At the optB88-vdW//rev-vdW-DF2 level, CH₃* on Al/Cu-terminated θ-CuAl₂(101) (cell cross-section 1.41 nm^2) (remark: not checked against measurements; the surface itself rearranges; at best metastable in rev-vdW-DF2; may be far too high, as forms that rebuild the surface were set aside) shows an integral adsorption energy per adsorbate at 10.7 nm⁻² (negative if bound) of -1.66 eV.
According to DFT-PBEsol, Al diffusion along the Σ9 (114)[1-10] symmetric tilt grain boundary in fcc Cu (remark: the same calculation in r2SCAN missed its lab check; may depend on the cell's width) has an Em(Al_i) along [221̄], interstitial or interstitialcy of 0.70 eV.
At the r²SCAN ΔSCF on r²SCAN+rVV10 geometries level, an Al atom (bonded to N, and to 3 Ru of the surface) of intact adsorbed AlH3(NMe3) on pristine ruthenium (0001) substrate (θ = 0.99 nm⁻²) (remark: not checked against measurements) shows a core-level Al 2p3/2 binding-energy shift (relative to Al bonded to 3 H and N in gaseous AlH3(NMe3), after adding the adsorbate-free surface's work function) of -0.18 eV, an initial-state part of the Al 2p3/2 shift (relative to Al bonded to 3 H and N in gaseous AlH3(NMe3), after adding the adsorbate-free surface's work function) of 2.80 eV and a final-state (screening) part of the Al 2p3/2 shift (relative to Al bonded to 3 H and N in gaseous AlH3(NMe3), after adding the adsorbate-free surface's work function) of -2.98 eV.
At the r²SCAN molecular dynamics level, the recoil ejection of H from the surface of initially bare W(110), then modified (added H: 10.6 per nm²) (kick along the outward normal to the H atom, which has 3 H-W bonds to the surface and is outermost, 0.85 nm² cell at 0 K) (remark: not checked against measurements) shows an estimated final outward KE of ejected H following a recoil of 3.454 eV of 0.09 eV and an estimated final outward KE of ejected H following a recoil of 4.839 eV of 1.53 eV.
According to DFT-HSE06, Ga on Al's site near the interface of Al2O3 on Al0.25Ga0.75N(0001) (0.9 Å into the amorphous Al2O3 from interface 2, the N face, (000-1), of Al0.25Ga0.75N against Al2O3, at a site bonded to 1 N + 3 O) (remark: one site in one model; one charge is only metastable; the glass itself may hold the carrier; this method missed its lab check; includes rebonding) has a vertical CTL from q = +1 to q = 0 with respect to the Al₀.₂₅Ga₀.₇₅N VBM of 1.92 eV, an ionic relaxation energy in charge state 0 after a vertical transition from charge state +1 of 2.33 eV and a ΔQ (+1/0) of 8.7 amu^½ Å.
According to DFT-r2SCAN, an O atom (bonded to 3 In and 1 Ga; 2.63 Å from the defect) at an O vacancy (charge +2; the missing O was bonded to 3 In and 1 Ga; nearest metals In at 2.2 Å, In at 2.3 Å, Ga at 2.4 Å, In at 2.5 Å and In at 3.3 Å) in amorphous In-Ga-Zn-O (In:Ga:Zn = 2:1:1) (remark: such values missed their lab check; a learned potential made the glass) has a ¹⁷O C_Q of -2.85 MHz and an asymmetry parameter of the nuclear quadrupole interaction of 0.83.
According to DFT-HSE06, interstitial O near the interface of amorphous Al2O3 on amorphous InGa3Zn2O8 (5.8 Å into the amorphous InGa3Zn2O8 from interface 1, bonded to 1 O at charge +2, bonded to 1 Ga + 2 In + 1 Zn at charge -2) (remark: one site in one model; this method missed its lab check) has an A_iso(17O) of the atom with the highest spin population, q = +1 of -50.3 MHz.
At the RPBE//rev-vdW-DF2 level, the reaction CHCHCHCHCH* → CHCHCHCHC* + H* on Pt(111) (remark: not checked against measurements) shows a ΔE of reaction with adsorbates at infinite separation of -0.02 eV.
According to rev-vdW-DF2, dissociation of adsorbed Si₂Cl₆ into 2 SiCl₃* on Si-terminated tetragonal MoSi₂(112) precovered with 12.1 F atoms nm⁻² (cell cross-section 1.24 nm^2) (remark: this method missed its lab check on clean surfaces' barriers; the surface itself rearranges; may include a further rebuilding of the surface; only an estimate, as no saddle converged) has an intrinsic activation energy of the surface step, from the adsorbed reactant of 2.86 eV and an ETS relative to the gas-phase reactant of 2.29 eV.
According to r²SCAN on HSE06 geometries, the Tc_Si defect in β-Si₃N₄ (charge -2, spin 1/2, about C1 symmetry, nucleus: Si with 4 N at 1.65 to 1.76 Å, 3.03 Å from the atom with the most spin) has a spin-up minus spin-down electron count in the atom's Voronoi cell of 0.017 electrons.
According to r²SCAN ΔSCF on r²SCAN+rVV10 geometries, a C atom (in C6H16N, which has no bond to the surface; bonded to 2 H, N and C; one of 3 alike) of reacted NEt3 (turned into C6H16N (with H from the slab, with no bond to the surface)) on hydroxylated anatase TiO₂(001) at a terminal OH coverage of 4.7 nm⁻² (θ = 0.78 nm⁻²) (remark: not checked against measurements; the real surface's full reconstruction is left out; other products may be lower) has a core-level C 1s binding-energy shift (relative to C bonded to 2 H, N and C in gaseous NEt3) of 1.23 eV, an initial-state part of the C 1s shift (relative to C bonded to 2 H, N and C in gaseous NEt3) of 2.19 eV and a final-state (screening) part of the C 1s shift (relative to C bonded to 2 H, N and C in gaseous NEt3) of -0.96 eV.
According to r²SCAN+rVV10 on rev-vdW-DF2 geometries, an ordered monolayer of the alcohol C18H38O (R-OH → RO* + H*, R = octadecyl, H* on a surface anion) on Al₂O₃(11̄02) (α phase, clean surface) (4.11 molecules per square nanometre, with 1 in the computational cell) (remark: not checked against measurements) has a monolayer formation energy per molecule from the uncoated substrate and the vapor (negative values favorable) of -3.48 eV.